Simulation summary

C15H19AgBrN3O [P-1] was studied in r2SCAN+rVV10, where its hole mass (normal to the bc plane) equals 2.9 m_e and its hole mass (along b) equals 28 m_e.
Within r2SCAN, CrCo3Ni2 [C2/m] is found to have a volume of 11.0 Å³ per atom.
NaAgZn2Cl6 [C2/c] was studied in r2SCAN+rVV10, where its formation energy equals -1.41 eV per atom.
PbMn7O12 [Im-3] was studied in r2SCAN+U, where its states at the Fermi level equals 0.13 per eV per atom.